Computed values

gaseous SiF3(NMe2), name: (dimethylamino)trifluorosilane by ωB97X-D3(BJ) -> zero-point energy 2.538 eV
gaseous SnMe2F, name: fluorodimethyltin by ωB97X-D3(BJ) -> zero-point energy 2.000 eV
gaseous Co(NH2)(chd), name: amido(1,3-cyclohexadiene)cobalt by ωB97X-D3(BJ) (remark: a ground state's spin is unsure) -> zero-point energy 4.067 eV
gaseous GaH3(NCMe), name: (acetonitrile)trihydridogallium by ωB97X-D3(BJ) -> zero-point energy 1.842 eV
gaseous Cu(CO)3⁻, singlet, anion of: tricarbonylcopper by ωB97X-D3(BJ) -> zero-point energy 0.609 eV, lowest harmonic wavenumber 53 cm-1, highest harmonic wavenumber 2040 cm-1
gaseous Sc(OMe), name: methoxoscandium by ωB97X-D3(BJ) -> zero-point energy 1.127 eV, lowest harmonic wavenumber 138 cm-1, highest harmonic wavenumber 3109 cm-1
gaseous NbI5⁻, doublet, anion of: niobium pentaiodide by ωB97X-D3(BJ) -> zero-point energy 0.090 eV, lowest harmonic wavenumber 19 cm-1, highest harmonic wavenumber 263 cm-1
gaseous IrFCl2⁺, doublet, cation of: dichlorofluoroiridium by ωB97X-D3(BJ) (remark: a ground state's spin is unsure) -> zero-point energy 0.132 eV
gaseous IrMe(CO)⁻, doublet, anion of: carbonyl(methyl)iridium by ωB97X-D3(BJ) -> zero-point energy 1.143 eV, highest harmonic wavenumber 3031 cm-1
gaseous Mg(NH2)(NEt2)⁺, doublet, cation of: amido(diethylamido)magnesium by ωB97X-D3(BJ) -> zero-point energy 4.390 eV
gaseous InCl2(NHtBu)⁺, doublet, cation of: (tert-butylamido)dichloroindium by ωB97X-D3(BJ) (remark: the ion is at best metastable) -> zero-point energy 3.796 eV
gaseous SiCl(SH)⁺, doublet, cation of: chloro(sulfanyl)silicon by ωB97X-D3(BJ) -> zero-point energy 0.324 eV
gaseous Si(OMe)2(OtBu)⁺, singlet, cation of: (tert-butoxo)dimethoxosilicon by ωB97X-D3(BJ) -> zero-point energy 5.845 eV
gaseous CFBr3⁻, doublet, anion of: tribromofluoromethane by ωB97X-D3(BJ) -> zero-point energy 0.205 eV, lowest harmonic wavenumber 45 cm-1, highest harmonic wavenumber 1072 cm-1
gaseous HfO2⁻, doublet, anion of: hafnium dioxide by ωB97X-D3(BJ) -> zero-point energy 0.119 eV
gaseous InH2(tBu)⁻, doublet, anion of: (tert-butyl)dihydridoindium by ωB97X-D3(BJ) -> zero-point energy 3.544 eV